Computed values

Formula & Space group & Case & Method & Remark & Result & measured \\
\hline
SnTiO3 & P-1 & Bi substituting for Sn, 1 in 6 & DFT (LDA) & doubtful: it includes the strain energy of another functional's geometry & substitution energy 1.95 eV & - \\
tetragonal In5Ti2 & P4/mbm & (100) surface plane, 9.9 Å thin film & DFT (LDA) & - & density of states within about 0.2 eV of the Fermi level 0.953 states/eV per atom & - \\
monoclinic Ti2Se3 & P2_1/m & (010) surface plane, 5.3 Å thin film & HSEsol & - & computed band gap 0.58 eV & - \\
orthorhombic Rh2Sb & Pnma & - & PET-OMat-S (machine-learned potential) & - & formation energy -0.33 eV per atom & - \\
orthorhombic TiRb2F5 & Immm & (010) surface plane, 12.6 Å thin film & HSEsol & - & largest spin moment on one atom 0.781 μB & - \\
tetragonal Sn4Ir4In2Ca & I-42m & (001) surface plane, 14.5 Å thin film & MGGAC & - & computed band gap 0.00 eV & - \\
rhombohedral Hg3Cd4S6Se & R3m & v_Cd^0 (site 2 of 4), periodic cell with 42 atoms & DFT (r2SCAN) & doubtful: the moment doesn't fit the electron count, so bands are partly filled on this k-mesh & net spin moment of the cell 1.17 μB; largest spin moment on one atom 0.207 μB & - \\
trigonal Zn3S2Se & P3m1 & v_Zn^0 (next to 4 S), periodic cell with 24 atoms & DFT-PBEsol & doubtful: the moment doesn't fit the electron count, so bands are partly filled on this k-mesh & net spin moment of the cell 0.774 μB; largest spin moment on one atom 0.094 μB & - \\
hexagonal SnCuDy & P6_3mc & - & TASK & - & net magnetic moment 1.65 μB per atom & - \\
tetragonal Al3CoRh2 & P4/mmm & - & DFT-PBEsol & - & formation energy -0.93 eV per atom & - \\
monoclinic Hf6N5 & C2/m & - & r2SCAN+rVV10 & doubtful: it includes the strain energy of another functional's geometry & formation energy -1.82 eV per atom & - \\
orthorhombic Pb3TeO4I2 & Amm2 & (010) surface plane, 5.7 Å thin film & SevenNet-0 (machine-learned potential) & - & surface energy 0.28 J/m² & - \\
tetragonal Ru2LaBaGe2 & P4mm & Ag_Ru, on 1 of 8 sublattice sites & DFT (r2SCAN) & - & lattice constant a 4.318 Å; lattice constant c 8.014 Å; mean distance from the doped site to its 4 nearest neighbours 2.647 Å; change in volume per atom 0.168 % & - \\
triclinic VTaCuO6 & P1 & - & DFT-PBEsol & not the ground state; doubtful: the cells may differ in a second way, such as a distortion that only some of them made, so their differences needn't come from the stated change & density 6.260 g/cm³ & - \\
Mo3Ge2Si4 & I4/mmm & (001) surface, 11.9 Å film & hybrid DFT (HSE06) & - & work function 4.61 eV & - \\
tetragonal Zn2Pt2Ba & I4/mmm & v_Ba^0, pure-element reservoirs, 25-atom supercell & DFT (r2SCAN) & - & formation energy 3.90 eV & - \\
tetragonal GaInTe2 & I4/mcm & (101) surface plane, 10.4 Å thin film & HISS & - & computed smallest direct gap 0.877 eV & - \\
PtHf2Se4Te2 & - & Pt_Se^0 (site 3 of 4) in a sheet, periodic cell with 27 atoms & DFT-PBEsol & doubtful & electron affinity 4.85 eV & - \\
Zr4Ta2C5 & C2/m & Ge substituting for C (site 2 of 3), 1 in 15 & DFT-PBEsol & - & substitution energy 2.87 eV & - \\
LaY2Li2Ag & I4mm & - & PET-OMat-S (machine-learned potential) & - & volume 26.1 Å³ per atom & - \\
orthorhombic Al4SnO7 & Pmn2_1 & - & AM05 & - & computed widest gap near the Fermi level 3.479 eV; computed gap between filled and empty levels 3.479 eV & - \\
rhombohedral Al4CdP4Se & R3m & As_Se, on 1 of 4 sublattice sites & DFT-PBEsol & doubtful: the moment doesn't fit the electron count, so bands are partly filled on this k-mesh & computed widest gap near the Fermi level 0.835 eV; computed gap between filled and empty levels 0.000 eV & - \\
orthorhombic WVAsP & Pmn2_1 & - & DFT-PBEsol & - & volume 14.5 Å³ per atom & - \\
monoclinic CoIrV2Ge2 & Pm & Ru_Ir (site 3 of 4), on 1 of 8 sublattice sites & vdW-DF2 & doubtful: it includes the strain energy of another functional's geometry & substitution energy 1.03 eV & - \\
monoclinic Bi3SbS2Se2Te2 & Cm & - & PBEsol+D3 & doubtful: it includes the strain energy of another functional's geometry & energy of mixing from Sb2SSeTe and Bi2SSeTe in the C2/m structure -1.353 meV/atom & - \\
cubic IrLaGe & P2_13 & - & hybrid DFT (HSE06) & - & computed band gap 0.00 eV & IrLaGe (tI12 (LaPtSi), I41md): band gap 0 eV (a metal, no gap) \\
tetragonal Hg2Mg3Se5 & I-4m2 & - & MS1 & doubtful: it includes the strain energy of another functional's geometry & formation energy -0.90 eV per atom & - \\
tetragonal AlGaSrS4 & P4/nbm & - & TM & doubtful: it includes the strain energy of another functional's geometry & formation energy -1.41 eV per atom & - \\
tetragonal Co2MgP2 & I4/mmm & Pd_Co, on 1 of 10 sublattice sites & DFT (r2SCAN) & - & density of states within about 0.4 eV of the Fermi level 0.556 states/eV per atom & - \\
Zn5Ni2La & - & (010)-oriented slab, film thickness ~7 Å, plane indexed on the ordered lattice, Hg replacing the outermost Zn atoms & optB88-vdW & - & work function 4.16 eV & - \\
Mn2Hg5 & - & (100) film, about 10 Å thick, with Cd for the outermost Hg & DFT (r2SCAN) & - & computed band gap 0.00 eV & - \\
RbYIn2Cl6 & R3 & - & DFT-PBEsol & - & lattice constant a 7.725 Å; lattice constant c 19.42 Å & - \\